Calculated properties

Pb3TcO6 (Cmc21, No. 36) by r²SCAN+rVV10 → electric field gradient Vzz at Tc 10.3 ×10²¹ V/m², asymmetry parameter of the electric field gradient at Tc 0.02, magnitude of CQ(Tc) 32.1 MHz, max. NQR freq. (Tc) 5.35 MHz